F on O's site in amorphous In-Zn oxide (In:Zn = 1:1), at an O site originally bonded to Zn at 1.97 Å, In at 2.17 Å, In at 2.17 Å, In at 2.22 Å by HSE06 (remark: a learned potential made the glass; not checked against measurements; one site in one model) → O vacancy filling energy relative to ½F2 (q = +2 empty, q = +1 filled, E_F at the CBM, negative if exothermic) -4.89 eV
amorphous gallium zinc oxide (1:1 Ga:Zn) with one O replaced by F, mean across 7 sites, local environment of the replaced O: 2 × Ga + 1 × Zn by HSE06 (remark: a learned potential made the glass; not checked against measurements) → O vacancy filling energy relative to ½F2 (q = 0 empty, q = +1 filled, E_F at the CBM, negative if exothermic) -3.72 eV, O vacancy filling energy relative to ½F2 (q = +2 empty, q = +1 filled, E_F at the CBM, negative if exothermic) -5.02 eV
substitutional Cl at the O site in a-InGaZnO with In:Ga:Zn = 10:1:1, O site, d(In–O) = 2.01, 2.12, 2.14 Å in the defect-free cell by HSE06 (relaxed in HSE06) (remark: a learned potential made the glass; not checked against measurements; one site in one model; includes a lasting rearrangement of the glass) → O vacancy filling energy relative to ½Cl2 (q = 0 empty, q = +1 filled, E_F at the CBM, negative if exothermic) -1.68 eV, O vacancy filling energy relative to ½Cl2 (q = +2 empty, q = +1 filled, E_F at the CBM, negative if exothermic) -2.04 eV
F_O in a-InGaZnO4, threefold O site in the pristine host, with Ga at 1.83 Å and Zn at 1.93 and 1.96 Å by HISS (remark: a learned potential made the glass; not checked against measurements; one site in one model; includes a lasting rearrangement of the glass) → O vacancy filling energy relative to ½F2 (q = 0 empty, q = +1 filled, E_F at the CBM, negative if exothermic) -4.76 eV, O vacancy filling energy relative to ½F2 (q = +2 empty, q = +1 filled, E_F at the CBM, negative if exothermic) -4.86 eV
F on O's site in amorphous In-Zn oxide (In:Zn = 1:2), at an O site originally bonded to Zn at 1.95 Å, In at 2.15 Å, In at 2.23 Å, Zn at 2.46 Å, In at 2.48 Å by r2SCAN (remark: a learned potential made the glass; not checked against measurements; one site in one model) → O vacancy filling energy relative to ½F2 (q = +2 empty, q = +1 filled, E_F at the CBM, negative if exothermic) -3.77 eV
amorphous indium gallium oxide (3:1 In:Ga) with one O replaced by Cl, 4-fold O site, pre-defect distances 1.89/1.98 Å to Ga and 2.15/2.45 Å to In by DD-PBE0 (remark: a learned potential made the glass; not checked against measurements; one site in one model; includes a lasting rearrangement of the glass) → O vacancy filling energy relative to ½Cl2 (q = 0 empty, q = +1 filled, E_F at the CBM, negative if exothermic) -1.82 eV, O vacancy filling energy relative to ½Cl2 (q = +2 empty, q = +1 filled, E_F at the CBM, negative if exothermic) -0.82 eV
Cl_O in a-In2O3, in place of an O atom that was bonded to four In atoms at 2.10, 2.18, 2.21 and 2.22 Å by HISS (remark: a learned potential made the glass; not checked against measurements; one site in one model; includes a lasting rearrangement of the glass) → O vacancy filling energy relative to ½Cl2 (q = +2 empty, q = +1 filled, E_F at the CBM, negative if exothermic) -1.74 eV
substitutional F at the O site in a-InGaZnO with In:Ga:Zn = 1:3:2, O site, d(Ga–O) = 1.85, 1.87, 1.89 Å in the defect-free cell by HSE06 (remark: a learned potential made the glass; not checked against measurements; one site in one model) → O vacancy filling energy relative to ½F2 (q = 0 empty, q = +1 filled, E_F at the CBM, negative if exothermic) -3.63 eV, O vacancy filling energy relative to ½F2 (q = +2 empty, q = +1 filled, E_F at the CBM, negative if exothermic) -3.36 eV
amorphous gallium zinc oxide (5:1 Ga:Zn) with one O replaced by N, on a threefold-coordinated O site with Ga (1.81, 1.92 Å) and Zn (2.02 Å) neighbors in the pristine host by DD-PBE0 (remark: a learned potential made the glass; not checked against measurements, and a related check on crystals missed; one site in one model) → O vacancy filling energy relative to ½N2 (q = 0 empty, q = -1 filled, E_F at the CBM, negative if exothermic) -0.97 eV, O vacancy filling energy relative to ½N2 (q = +2 empty, q = -1 filled, E_F at the CBM, negative if exothermic) -3.45 eV